Simulation summary

According to r2SCAN, a silver-for-gallium substitution in luzonite-type Ga₃AlAs₄ (atomically ordered alloy) (remark: this charge state isn't settled) has a d_min(Ag–As), q = 0 of 2.51 Å and a displacement of Ag from the lattice site in charge state 0 of 0.08 Å.